Computed values

Q: What does DFT (PBEsol) give for SnPbSSe (R3m)?
A: The cell volume per atom is 26 Å³ per atom.

Q: What does DFT (PBE) give for the (100) surface of Cu3SbSe4 (I-42m) (11.5 Å film)?
A: The E_surf is 0.5 J m-2.

Q: What does DFT (PBE) give for a Zn₄S₂SeTe(010) slab (Cm) (thickness t = 10.1 Å)?
A: The VBM depth below vacuum is 5.7 eV.

Task: estimate the Stillinger-Weber (force field) result for ordered CdS₀.₅Se₀.₅ (P6₃mc).
Answer: cell volume per atom 26 Å³ per atom

Task: estimate the SCAN result for SnGeSi (P-3m1) (remark: doubtful).
Answer: density of states within about 0.4 eV of the Fermi energy 0.059 states/eV per atom

Q: What does DFT-LDA give for a sheet of HfZrS2Te2 (Pm) (1 layer) (remark: doubtful)?
A: The vacuum work function is 5.0 eV.

Task: estimate the DFT (PBEsol) result for a sheet of InTl₅I₆ (remark: doubtful).
Answer: electron affinity (EA) 2.7 eV

Measurements on undoped ZnS (zincblende, F-43m) find a band gap of 3.68 eV (300 K).
Task: estimate the PBE+D3(BJ) result for a Cd substitutional on Zn in cubic zinc monosulfide (1 in every 16 substituted).
Answer: calculated maximum bandgap in the neighbourhood of the Fermi energy 2.003 eV and calculated energy gap between occupied and unoccupied states 2.003 eV